formula & symmetry & theory & result \\
\hline
trigonal ScInSe2 & P-3m1, No. 164 & r²SCAN & single-crystal elastic constant C44 15.26 GPa; Voigt-Reuss-Hill Poisson ratio ν_VRH 0.291; longitudinal wave velocity of the polycrystalline aggregate 3.777 km/s; shear sound speed (polycrystalline) 2.049 km/s; elastic Debye temperature θD 229.9 K \\
Mg2Cd6S7Se & P3m1 & SevenNet-0 (machine-learned potential) & single-crystal elastic constant C44 12.81 GPa; Voigt-Reuss-Hill Poisson ratio ν_VRH 0.369; longitudinal wave velocity of the polycrystalline aggregate 4.117 km/s; shear sound speed (polycrystalline) 1.876 km/s; elastic Debye temperature θD 212.7 K \\
trigonal PoPBr & P3m1, No. 156 & vdW-DF-cx & single-crystal elastic constant C44 31.96 GPa; Voigt-Reuss-Hill Poisson ratio ν_VRH 0.274; longitudinal wave velocity of the polycrystalline aggregate 3.552 km/s; shear sound speed (polycrystalline) 1.981 km/s; elastic Debye temperature θD 218.9 K \\
trigonal Ta2W3Co4 & P-3m1, No. 164 & PET-OMat-S (machine-learned potential) & single-crystal elastic constant C44 32.48 GPa; Voigt-Reuss-Hill Poisson ratio ν_VRH 0.405; longitudinal wave velocity of the polycrystalline aggregate 4.398 km/s; shear sound speed (polycrystalline) 1.755 km/s; elastic Debye temperature θD 243.2 K \\
rhombohedral Mg2GaBiO6 & R3, No. 146 & MACE-MPA-0 (machine-learned potential) & single-crystal elastic constant C44 63.94 GPa; Voigt-Reuss-Hill Poisson ratio ν_VRH 0.302; longitudinal wave velocity of the polycrystalline aggregate 6.303 km/s; shear sound speed (polycrystalline) 3.358 km/s; elastic Debye temperature θD 495.5 K \\
tetragonal Mn2Co4AlGe & P4/mmm, No. 123 & PET-OMat-S (machine-learned potential) & single-crystal elastic constant C44 140.9 GPa; Voigt-Reuss-Hill Poisson ratio ν_VRH 0.293; longitudinal wave velocity of the polycrystalline aggregate 6.705 km/s; shear sound speed (polycrystalline) 3.628 km/s; elastic Debye temperature θD 531.9 K \\
Fe3Pt2Ni & P3m1 & SevenNet-l3i5 (machine-learned potential) & single-crystal elastic constant C44 59.11 GPa; Voigt-Reuss-Hill Poisson ratio ν_VRH 0.421; longitudinal wave velocity of the polycrystalline aggregate 5.270 km/s; shear sound speed (polycrystalline) 1.951 km/s; elastic Debye temperature θD 276.1 K \\
cubic CoNi3Se4 & P-43m, No. 215 & r²SCAN & single-crystal elastic constant C44 21.20 GPa; largest on-site spin moment 1.670 μB; orbital moment of the most magnetic element 0.063 μB; Voigt-Reuss-Hill Poisson ratio ν_VRH 0.304; longitudinal wave velocity of the polycrystalline aggregate 3.683 km/s; shear sound speed (polycrystalline) 1.954 km/s \\
hexagonal Mn4ZnGaN2 & P-6m2, No. 187 & PET-OMat-S (machine-learned potential) & single-crystal elastic constant C44 83.74 GPa; Voigt-Reuss-Hill Poisson ratio ν_VRH 0.286; longitudinal wave velocity of the polycrystalline aggregate 5.996 km/s; shear sound speed (polycrystalline) 3.280 km/s; elastic Debye temperature θD 489.1 K \\
tetragonal Nb4CrCuB4 & P4/m, No. 83 & PET-OMat-S (machine-learned potential) & single-crystal elastic constant C44 202.2 GPa; Voigt-Reuss-Hill Poisson ratio ν_VRH 0.232; longitudinal wave velocity of the polycrystalline aggregate 7.744 km/s; shear sound speed (polycrystalline) 4.575 km/s; elastic Debye temperature θD 666.2 K \\
tetragonal Ba2LiAg3Al4 & P-4m2, No. 115 & PET-OMat-S (machine-learned potential) & single-crystal elastic constant C44 12.07 GPa; Voigt-Reuss-Hill Poisson ratio ν_VRH 0.398; longitudinal wave velocity of the polycrystalline aggregate 3.396 km/s; shear sound speed (polycrystalline) 1.399 km/s; elastic Debye temperature θD 163.1 K \\
tetragonal Fe4CoPd2Ni & P4/mmm, No. 123 & EAM (force field) & single-crystal elastic constant C44 80.18 GPa; Voigt-Reuss-Hill Poisson ratio ν_VRH 0.356; longitudinal wave velocity of the polycrystalline aggregate 4.867 km/s; shear sound speed (polycrystalline) 2.303 km/s; elastic Debye temperature θD 332.5 K \\
tetragonal Ti2Mn2Ir2AlGe & P-4m2, No. 115 & PET-OMat-S (machine-learned potential) & single-crystal elastic constant C44 108.8 GPa; Voigt-Reuss-Hill Poisson ratio ν_VRH 0.281; longitudinal wave velocity of the polycrystalline aggregate 5.811 km/s; shear sound speed (polycrystalline) 3.206 km/s; elastic Debye temperature θD 445.7 K \\
rhombohedral ordered Zn0.6Hg0.4S0.2Te0.8 & R3m, No. 160 & Stillinger-Weber (force field) & single-crystal elastic constant C44 17.97 GPa; Voigt-Reuss-Hill Poisson ratio ν_VRH 0.350; longitudinal wave velocity of the polycrystalline aggregate 3.340 km/s; shear sound speed (polycrystalline) 1.604 km/s; elastic Debye temperature θD 176.3 K \\
Hg2Cd2S3Te & P4mm & MACE-MPA-0 (machine-learned potential) & single-crystal elastic constant C44 11.29 GPa; Voigt-Reuss-Hill Poisson ratio ν_VRH 0.379; longitudinal wave velocity of the polycrystalline aggregate 3.062 km/s; shear sound speed (polycrystalline) 1.351 km/s; elastic Debye temperature θD 155.2 K \\
rhombohedral YCr2AlO6 & R3, No. 146 & PBEsol & single-crystal elastic constant C44 106.7 GPa; largest on-site spin moment 2.517 μB; Voigt-Reuss-Hill Poisson ratio ν_VRH 0.304; longitudinal wave velocity of the polycrystalline aggregate 7.949 km/s; shear sound speed (polycrystalline) 4.216 km/s; elastic Debye temperature θD 646.0 K \\